Computed values

ordered Mg$_{0.25}$Cd$_{0.25}$Hg$_{0.25}$Zn$_{0.25}$O (Cm, No. 8) by SCAN (remark: doubtful: it includes the strain energy of another functional's geometry) -> E$_{mix}$ (ref. MgCd$_{2}$ZnO$_{4}$ and MgHg$_{2}$ZnO$_{4}$, both Cm) -1.366 meV per atom